Simulation summary

rev-vdW-DF2 run on interstitial Si in the subsurface of Al-terminated Al3Ti(110), 1.4 Si nm⁻², minimum-energy subsurface site no deeper than 2.15 Å (remark: metastable, as a structure with a displaced host atom lies over 1 eV lower) finished: lowest of the three vibrational frequencies of Si (host atoms fixed) = 286 1/cm, Si local vibrational mode (LVM) frequency, middle of three, host frozen = 321 1/cm, ν_max(Si) (highest of 3 modes, fixed host) = 386 1/cm
rev-vdW-DF2 run on subsurface interstitial Si under the Pd(111) surface, 1.7 Si atoms/nm², most stable site 2.15 to 4.3 Å deep (remark: metastable, as a structure with a displaced host atom lies lower) finished: lowest of the three vibrational frequencies of Si (host atoms fixed) = 398 1/cm, Si local vibrational mode (LVM) frequency, middle of three, host frozen = 398 1/cm, ν_max(Si) (highest of 3 modes, fixed host) = 457 1/cm